Calculations on the (11-20) surface of Na2SiTeO6 (space group R3) with DD-RSH-CAM, as a correction to r2SCAN yield a DD-RSH-CAM ionization potential of 9.93 eV and an electron affinity (EA) from the DD-RSH-CAM hybrid functional of 2.35 eV.